[rev-vdW-DF2] the reaction SiCl4* → SiCl3* + Cl* on Si-terminated IrSi(011) (axes b < a < c) precovered with 7.6 Cl per nm², 1.57 nm² cell (remark: this method missed its lab check on clean surfaces' barriers; the barrier may be too high, as the path starts above the reactants' lowest state; the layer rearranges into a higher form than its reference, and a lower one may exist): Ea from the adsorbed reactant = 2.54 eV, apparent activation energy relative to the gas-phase reactant = 2.21 eV, TS energy shift, covered minus clean surface, gas-referenced = 1.85 eV